First-principles data

(2×2)-O_hcp/Ru(0001) at θ_O = 0.25, surface Ru atom (bonded to H, O and 9 Ru, and to C of the adsorbate; 1.0 Å below the adsorbate-free surface's top heavy atom) beside the adsorbed product of the step RuCp2 → C10H9Ru* + H* (RuCp2 dissociates at a C-H bond of a ring), adsorbate coverage of 0.99 per nm²
functional: RPBE ΔSCF on r2SCAN+rVV10 geometries
remark: its lab check passed, but had no case like this; the product may have lower forms
Ru 3d5/2 XPS peak position on a Fermi-referenced binding-energy scale calibrated with one measured line: 280.22 eV
ruthenium 3d5/2 core-electron binding energy shift (ΔCEBE) from the same level in the substrate: 0.23 eV